First-principles data

melt-quenched amorphous InGaZnO₄ (quench rate 270 K/ps), O atom (bonded to 3 In and 1 Ga; 3.53 Å from the defect) at an O vacancy (charge 0; the missing O was bonded to 1 In, 1 Ga and 1 Zn; nearest metals Zn at 1.3 Å, Ga at 2.0 Å, In at 2.4 Å, Ga at 3.2 Å and Ga at 3.5 Å); LAK on r²SCAN geometries (remark: such values missed their lab check; a learned potential made the glass); NQCC C_Q for ¹⁷O 2.75 MHz